DFT results

| crystal | system | functional | remark | result |
|---|---|---|---|---|
| a-InGaZnO (In:Ga:Zn = 2:3:1) | O atom (bonded to 1 In and 2 Ga; 3.88 Å from the defect) at an O vacancy (charge +2; the missing O was bonded to 4 In; nearest metals In at 2.0 Å, In at 2.3 Å, In at 2.3 Å, In at 2.4 Å and Ga at 3.8 Å) | r²SCAN | not checked against measurements; a learned potential made the glass; includes a lasting rearrangement of the glass; without the cell's charged background, about 0.2 eV higher per unit of positive charge; with the core hole its sign may differ | initial-state ΔBE(O 1s) vs. the O mean in the defect-free film -0.16 eV; O 1s BE shift (initial state only, same atom, defective minus pristine) 0.17 eV |
| regular O atom (as a self-trapping site) near the interface of amorphous HfO2 on amorphous In3GaZn2O8 | site with 1 Hf and 2 In neighbors in amorphous In3GaZn2O8, 1.3 Å away from interface 1 | HSE | one site in one model; one charge is only metastable; the glass itself may hold the carrier; this method missed its lab check | charge transition level above the a-In3GaZn2O8 VBM for +1 → 0, at the fixed geometry of the initial charge state 1.38 eV; E_relax after vertical transition (+1 → 0) 1.45 eV; ΔQ = (Σ m_i ΔR_i²)^½ between charge states +1 and 0 4.4 amu^½ Å |